We ran rev-vdW-DF2 on an ordered monolayer of the amine C12H27N (R-NH2 → RNH2*, R = dodecyl) on clean Au(111) (packing density 3.92 molecules/nm², 2 per supercell) (remark: not checked against measurements; without the herringbone reconstruction) and found that its reaction energy per molecule (from the uncoated surface and the gas, negative if favourable) is -1.47 eV, its reaction energy per area (from the uncoated surface and the gas, negative if favourable) is -5.8 eV/nm² and its work function of the uncoated surface is 5.49 eV.
We ran rev-vdW-DF2 on an ordered monolayer of the thiol C7H8S (R-SH → RS* + H*, R = benzyl, H* on a surface anion) on pristine AlN(10-10) (packing density 2.59 molecules/nm², 2 per supercell) (remark: not checked against measurements) and found that its reaction energy per molecule (from the uncoated surface and the gas, negative if favourable) is -3.53 eV and its reaction energy per area (from the uncoated surface and the gas, negative if favourable) is -9.1 eV/nm².
When an ordered monolayer of the amine C8H19N (R-NH2 → RNH2*, R = octyl) on bare rutile SnO2(110) (2.33 molecules per nm², 1 per cell) is calculated with r²SCAN+rVV10 on rev-vdW-DF2 geometries (remark: not checked against measurements; sensitive to the slab's thickness), the reaction energy per molecule (from the uncoated surface and the gas, negative if favourable) is -2.76 eV.
When an ordered monolayer of C6H6O (R-OH → RO* + ½ H2, R = phenyl) on clean Ag(111) (packing density 4.63 molecules/nm², 2 per supercell) is calculated with optB88-vdW on rev-vdW-DF2 geometries (remark: not checked against measurements), the reaction energy per molecule (from the uncoated surface and the gas, negative if favourable) is -0.41 eV.
When an ordered monolayer of the amine C10H6F17N (R-NH2 → RNH2*, R = 1H,1H,2H,2H-perfluorodecyl) on clean Ir(111) (packing density 2.24 molecules/nm², 1 per supercell) is calculated with BEEF-vdW on rev-vdW-DF2 geometries (remark: not checked against measurements; a thicker slab probably binds a little more strongly), the reaction energy per molecule (from the uncoated surface and the gas, negative if favourable) is -1.70 eV.
We ran rev-vdW-DF2 on an ordered monolayer of the phosphonic acid C11H25O4P (R-PO(OH)2 → RPO3H* + ½ H2, R = 11-hydroxyundecyl) on clean Al(111) (packing density 4.15 molecules/nm², 2 per supercell) (remark: not checked against measurements; a thicker slab binds a little more weakly) and found that its reaction energy per molecule (from the uncoated surface and the gas, negative if favourable) is -3.43 eV and its reaction energy per area (from the uncoated surface and the gas, negative if favourable) is -14.2 eV/nm².
We ran optB88-vdW on rev-vdW-DF2 geometries on an ordered monolayer of the sulfonic acid C4H10O3S (R-SO3H → RSO3* + H*, R = butyl, H* on a surface anion) on uncovered (110) surface of TiO₂ with the rutile structure (packing density 2.61 molecules/nm², 1 per supercell) (remark: not checked against measurements; sensitive to the slab's thickness) and found that its reaction energy per molecule (from the uncoated surface and the gas, negative if favourable) is -2.76 eV.